First-principles data

Ag2Au7In2 in Immm, No. 71 / DFT-r2SCAN / C44 26.3 GPa / C55 28.9 GPa / C66 41.2 GPa
RbNpI4 in P-1, No. 2 / r2SCAN+rVV10 / nearest-neighbour bond length d(Np–I) 3.05 Å / nearest-neighbour bond length d(Rb–I) 3.54 Å
Ti2MnIn in P4/mmm, No. 123 / DFT-r2SCAN / theoretical bandgap 0.00 eV
RbKZn2Cl6 in C2/c, No. 15 / r2SCAN+rVV10 / 3p orbital population per Cl atom (occupied states) 5.7 / Cl 3p-band center vs. VBM (occupied states) -1.21 eV
K6OCl4 in R-3c, No. 167 / r2SCAN+rVV10 / average partial charge on potassium by Bader partitioning 0.82 e / average partial charge on oxygen by Bader partitioning -1.50 e / average partial charge on chlorine by Bader partitioning -0.85 e
LiTiPdGa in F-43m, No. 216 / r2SCAN + SOC / spin-splitting energy ΔE (VB) 11 meV / magnitude of the conduction-band spin splitting 0.00 meV / spin-splitting strength α in the conduction band 0.07 eV Å
La2FePd3As4 in P-4m2 / DFT-r2SCAN / ρλ product along the least favorable axis 42.9 ×10⁻¹⁶ Ω m²
Ca3YIn4 in P4/mmm, No. 123 / DFT-r2SCAN / average volume per atom 27.8 Å³/atom
Fe5Ni4Cu in P-1, No. 2 / DFT-r2SCAN / 3d orbital population per Fe atom (occupied states) 6.7 / band center ε_3d − EF of occupied Fe states -3.09 eV / 3d orbital population per Ni atom (occupied states) 8.8 / band center ε_3d − EF of occupied Ni states -2.37 eV / 3d orbital population per Cu atom (occupied states) 9.7 / band center ε_3d − EF of occupied Cu states -3.40 eV
Ni2CuZn in P4/mmm, No. 123 / DFT-r2SCAN / real part of the relative permittivity at 633 nm -6.4 / imaginary part of the relative permittivity at 633 nm 19
SnWF5 in C2/c, No. 15, 119Sn Mössbauer effect / DFT-r2SCAN / isomeric shift of Sn referred to CaSnO3 or SnO2 3.98 mm/s / quadrupole splitting (QS) at the Sn site 1.33 mm/s / zz component of the Sn electric-field-gradient tensor in its principal axis system -15.0 ×10²¹ V/m² / η of the EFG at Sn 0.65
La5Ge3 in P6_3/mcm, No. 193 / DFT-r2SCAN / 5d orbital population per La atom (occupied states) 2.0 / band center ε_5d − EF of occupied La states -1.58 eV / 4f orbital population per La atom (occupied states) 0.1 / band center ε_4f − EF of occupied La states -1.19 eV / 4s orbital population per Ge atom (occupied states) 1.4 / band center ε_4s − EF of occupied Ge states -7.79 eV
C5H7N3OS2 in P-1, No. 2 / r2SCAN+rVV10 / hole mass along an axis tilted 22° from [1−10] 2.3 m₀ / hole mass along an axis tilted 4° from [110] 2.9 m₀ / valence-band hole effective mass at an angle of 3° to the reciprocal axis c* 9.0 m₀
Hf4VSn in C2/c, No. 15 / DFT-r2SCAN / magnetization 0.027 T / spin polarization at the Fermi level 1 %
LiCuHfSe3 in P2_1/m, No. 11 / DFT-r2SCAN / nearest-neighbour bond length d(Cu–Se) 2.39 Å / nearest-neighbour bond length d(Hf–Se) 2.62 Å / nearest-neighbour bond length d(Li–Se) 2.81 Å
Mn2NbO3(PO4) in Cm, No. 8 / r2SCAN+U / Néel temperature TN 14 K / T_ord (mean field) 29 K / Weiss temperature θW -20 K / width of the magnon spectrum 4.0 meV / highest magnon speed 0.87 km/s / lowest spin-wave speed c_min 0.47 km/s